First-principles data

Q: What does ωB97M-V/SMD//B3LYP-D4 with no outer waters and a literature proton hydration energy give for the aqueous-phase deprotonation step [Hf(C6H5O7)(OH)(H2O)3] → [Hf(C6H5O7)(OH)2(H2O)2]⁻ + H⁺ (ligand, in any protonation state: citrate) (remark: this method missed its lab check; the method's mean absolute error on like measurements is 4.1 log units)?
A: The ionisation constant pKa at 25 °C is 2.4 and the standard reaction Gibbs energy at 25 °C is 13.7 kJ mol⁻¹.